With HSE06+D3, we obtain for a sheet of Sc2O2ClBr (Pmm2) (1 layer) (remark: doubtful) a VBM depth below vacuum of 8.21 eV. With HISS, we obtain for a 2D form of Ca2MnI6 (R-3, #148) (1L nanosheet) a VBM depth below vacuum of 7.44 eV. Calculations on Tl2PdHgCl6 (100) (C2/m, #12) (10.3 Å thin film) with DFT-HSE06 yield a VBM depth below vacuum of 6.92 eV. With rVV10, we obtain for a 2D form of Sb2SSeI2 (Pm, #6) (3L) (remark: doubtful) a VBM depth below vacuum of 5.48 eV. With DFT-PBEsol, we obtain for the (110) surface of NaLiZnSe2 (C2/m) (7.6 Å film) a VBM depth below vacuum of 5.27 eV. Calculations on Th2Al2C3 (010) (Pnnm, #58) (5.8 Å thin film) with optPBE-vdW yield a VBM depth below vacuum of 3.41 eV. Calculations on HgZn2Se2Te (11-20) (P3m1, #156) (6.3 Å thin film) with MS0 yield a VBM depth below vacuum of 5.56 eV. Calculations on YAuO2 (10-10) (P6_3/mmc, #194) (15.3 Å thin film) with DFT (LDA) yield a VBM depth below vacuum of 5.67 eV. With DFT-HSE06, we obtain for YScIn2N4 (010) (P2_1/m, #11) (5.0 Å thin film) a VBM depth below vacuum of 4.36 eV. Calculations on a 2D form of H2Cd2O3 (P-3m1, #164) (2L) with r²SCAN+D3(BJ) yield a VBM depth below vacuum of 4.00 eV. Calculations on K2PbSeTe (010) (P2_1/m, #11) (13.5 Å thin film) with r²SCAN+rVV10+SOC yield a VBM depth below vacuum of 4.09 eV. Calculations on a sheet of VTe2 (R3m) (1 layer) with r²SCAN+D3(BJ) yield a VBM depth below vacuum of 5.28 eV. With DFT (LDA), we obtain for the (110) surface of InHBr (C2/m) (12.7 Å film) (remark: doubtful: the cells may differ in a second way, such as a distortion that only some of them made, so their differences needn't come from the stated change) a VBM depth below vacuum of 5.74 eV. Calculations on Cu2CdGeSeTe3 (010) (Cm, #8) (4.3 Å thin film) with DFT-HSE06 yield a VBM depth below vacuum of 5.78 eV. With DFT-HSE06, we obtain for the (010) surface of Sr5CaO6 (C2/m) (16.1 Å film) a VBM depth below vacuum of 3.82 eV. With r²SCAN+rVV10, we obtain for a 2D form of YSiTe3 (P-31m, #162) (1L nanosheet) a VBM depth below vacuum of 5.95 eV. With DFT-r2SCAN, we obtain for a (001) thin film of Pb2RuBiO6 (roughly 8 angstroms thick, using the ordered phase's crystallographic axes) (remark: not the ground state) a VBM depth below vacuum of 4.46 eV. Calculations on the (110) surface of KSrRhH6 (F-43m) (10.8 Å film) with DFT-PBEsol yield a VBM depth below vacuum of 4.99 eV. With DFT-HSE06, we obtain for a neutral I monovacancy (next to 3 Ge) in a sheet of SrGe2I6 (27 atoms/cell) a VBM depth below vacuum of 4.77 eV. With DFT-r2SCAN, we obtain for RbLiPbCl6 (11-20) (P312, #149) (6.6 Å thin film) a VBM depth below vacuum of 7.92 eV. Calculations on CdZn2Se3 (010) (Cc, #9) (6.1 Å thin film) with r²SCAN+D4 yield a VBM depth below vacuum of 5.80 eV. Calculations on Cs2Hg3Ge2S8 (110) (P-1, #2) (8.0 Å thin film) with TM yield a VBM depth below vacuum of 5.62 eV. Calculations on the (010) surface of La2STe2 (Cmc21) (8.8 Å film) with vdW-DF3-opt1 yield a VBM depth below vacuum of 4.26 eV. With HSE06+D3(BJ), we obtain for a 2D form of HfPt4S4Se6 (C2/m, #12) (1L nanosheet) a VBM depth below vacuum of 6.21 eV. Calculations on the (11-20) surface of InGa3P3Sb (P3m1) (10.1 Å film) with DFT (LDA) yield a VBM depth below vacuum of 5.07 eV. Calculations on SrGeTeO6 (11-20) (P312, #149) (10.2 Å thin film) with DFT-PBEsol yield a VBM depth below vacuum of 6.87 eV. With SG4, we obtain for the (100) surface of BaCaCdAsBi (Cmc21) (6.8 Å film) a VBM depth below vacuum of 3.66 eV. With DFT-r2SCAN, we obtain for AgBi2S3F (010) (P2_1/m, #11) (7.9 Å thin film) a VBM depth below vacuum of 5.35 eV. Calculations on SrPtH4 (001) (Immm, #71) (14.0 Å thin film) with DFT-HSE06 yield a VBM depth below vacuum of 6.70 eV. With DFT-PBEsol, we obtain for the (101) surface of ZnSe (P42/mnm) (10.4 Å film) a VBM depth below vacuum of 5.75 eV. In experiments on ZnSe (F-43m), the ionisation energy is 6.76 eV. Calculations on BeZnTe2 (010) (Cm, #8) (4.1 Å thin film) with PBEsol+D3(BJ) yield a VBM depth below vacuum of 5.53 eV. Calculations on the (110) surface of Fr5Br2I3 (C2/m) (20.3 Å film) with DFT-HSE06 yield a VBM depth below vacuum of 5.80 eV.